DFT results

Sr$_3$Zr$_2$TiO$_9$ (strontium zirconium titanium oxide) [Cmmm, no. 65]
functional: SevenNet-0 (machine-learned potential)
ΔH$_f$: -3.20 eV atom⁻¹

Co$_3$Sn$_3$Si (cobalt tin silicide) [Cm, no. 8]
functional: PBEsol
ΔH$_f$: -0.18 eV atom⁻¹

AgNO2 [Imm2]
functional: PBEsol+D3(BJ)
remark: doubtful: it includes the strain energy of another functional's geometry
ΔH$_f$: -0.14 eV atom⁻¹
measured: formation enthalpy = -44.4 kJ/mol (298.15 K)

ordered MoS$_{1.5}$Se$_{0.5}$ [Pm, no. 6]
functional: vdW-DF2
ΔH$_f$: -0.97 eV atom⁻¹